We ran DFT (PBEsol) on Se6 Si5 (C2/m, no. 12) and found that its density of states N(E) averaged over approximately E<sub>F</sub> ± 0.4 eV is 0.338 states/eV per atom.

We ran rev-vdW-DF2 on Ba1 I1 Sb1 Sr1 (R3m, no. 160) and found that its enthalpy of formation is -1.54 eV/atom.

When ordered CuI<sub>0.75</sub>Cl<sub>0.25</sub> (P-43m, no. 215) (-1.5% biaxial strain in the (001) plane) is calculated with DFT (r2SCAN) (remark: doubtful), the minimum first-shell distance around Cl is 2.386 Å and the distance from chlorine to the furthest atom in its first coordination sphere is 2.386 Å.

We ran DFT (r2SCAN) on As2 In5 P2 Sb1 (R3m, no. 160) and found that its enthalpy of formation is -0.32 eV/atom.